Calculations on the etch step (*O)3Si(CH3) + HF(g) + NH3(g) → (*O)2SiF(CH3) + *OH + NH3(g) (HF breaking the Si-O back bond, with NH3 as the proton's relay) on amorphous SiO2 with 4.1 Si-CH3 per nm² (at the Si that starts bonded to O at 1.61, O at 1.64, O at 1.66 and C at 1.84 Å, whose 1.66 Å bond breaks, 1.45 nm² cell) with HSE06-D3(BJ)//r2SCAN+rVV10 (remark: not checked against measurements; may include the release of crowding strain; one patch of a glass that a learned potential made; one site of one small amorphous model) yield an energy of reaction for infinitely separated reactants and products of -1.56 eV and an energy of the adsorbed products relative to the separated reactants of -2.33 eV.

Calculations on the reaction CN* → C* + N* on Si-terminated TaSi2(10-12) with r2SCAN+rVV10//rev-vdW-DF2 (remark: not checked against measurements; the surface itself rearranges) yield a reaction energy E_rxn, non-interacting separate adsorbates of -0.53 eV.

With RPBE//r2SCAN+rVV10, we obtain for the reaction WOCl4 → WOCl3* + Cl* on TiN(100) (clean surface) (surface cell area 1.16 nm²) (remark: not checked against measurements) a final-state energy with products adsorbed, relative to reactants at infinite separation of -2.44 eV.

Calculations on the dissociation of adsorbed SiHCl into adsorbed SiH and Cl on Rh(111) with rev-vdW-DF2 (remark: not checked against measurements) yield a reaction energy E_rxn, non-interacting separate adsorbates of -0.50 eV.

Calculations on the reaction S (adatom) + Si (top layer) → S (top layer) + Si (adatom) (an adatom's exchange into the top layer) on clean Si(001)-(2×1) under −1.5% biaxial strain (2.29 nm² supercell) with r2SCAN+rVV10 (remark: not checked against measurements; a bare dimer is flat rather than buckled in some state) yield a net energy change on reaction, ΔE of 0.91 eV and a best-site reaction energy to the product, among the sites sampled of 0.60 eV.

With r2SCAN+rVV10, we obtain for the reaction Hf(NMe2)4 → C8H23HfN4* + H* (by C-H scission; Hf(NMe2)4 = tetrakis(dimethylamido)hafnium) at a full inhibitor layer of trichloro(propyl)silane (bound by Si(nPr)Cl3 → SiC3H7Cl2* + Cl*; 2.0 per nm²) on bare Cu(111) surface (surface cell area 1.48 nm²) (remark: not checked against measurements; the inhibitors move aside, over an unknown barrier) a final-state energy with products adsorbed, relative to reactants at infinite separation of -0.74 eV.

With rev-vdW-DF2, we obtain for the decomposition step of surface-bound cyclic C(CH2)CCCCHCH to cyclic C(CH)CCCCHCH plus adsorbed H on Ru(10-15) (remark: not checked against measurements) a reaction energy E_rxn, non-interacting separate adsorbates of 0.08 eV.

With rev-vdW-DF2//r2SCAN+rVV10, we obtain for the reaction O-H* + RuCpEt(CO)2 → O-Ru(C5H5)(CO)2* + C2H6 (RuCpEt(CO)2 = dicarbonyl(cyclopentadienyl)(ethyl)ruthenium) on amorphous Ta2O5 with 4.7 OH/nm² (surface cell area 1.27 nm²) (remark: not checked against measurements; one patch of a glass that a learned potential made; the slab has a lower form) a final-state energy with products adsorbed, relative to reactants at infinite separation of -1.32 eV, a reaction energy including product desorption, relative to the separated reactants of -1.11 eV, a reaction energy including product desorption, relative to the separated reactants, with the surface annealed of -1.23 eV and a desorption energy of the gaseous by-product of 0.21 eV.

Calculations on the surface step Ta(C2H5)(CH3)3Cl* + H* ⟶ Ta(CH3)3Cl* + C2H6* on Al3Ta(110) terminated by Al with optB88-vdW//rev-vdW-DF2 (remark: this method puts whole depositions too far uphill) yield a reaction energy E_rxn, non-interacting separate adsorbates of -1.43 eV.

With ωB97M-V//r2SCAN+rVV10, we obtain for the etch step *NH2 + *NH → *N + NH3(g) (NH3 forming from NH2 and a neighbouring NH; once the site has reacted with 3 HF) on β-Si3N4 (0001), clean surface (1.50 nm² supercell) (remark: not checked against measurements; the initial surface may have a lower form; the surface is metastable, as it has a lower form) an E_rxn to the isolated products of 2.28 eV and a reaction energy with the adsorbed products as the final state of -0.21 eV.

With optB88-vdW//rev-vdW-DF2, we obtain for the reaction CHNH2* → NH2* + CH* on Mo/Si-terminated tetragonal MoSi2(110) (remark: not checked against measurements) a reaction energy E_rxn, non-interacting separate adsorbates of -1.46 eV.

With HSE06-D3(BJ)//r2SCAN+rVV10, we obtain for the reaction CH3* + H* → CH4(g) (recombinative desorption) at facing atoms of two dimer rows (Si-CH3 and Si-H) on otherwise clean silicon (001)-(2×1) surface (2.36 nm² supercell) (remark: not checked against measurements; a bare dimer is flat rather than buckled in some state; a state with two lone dangling bonds may have a lower, spin-polarized form) an energy of reaction to the separated products of 1.58 eV, a ΔE(ads. products), pre-desorption reaction energy of 1.54 eV and a desorption energy of the gaseous product of 0.04 eV.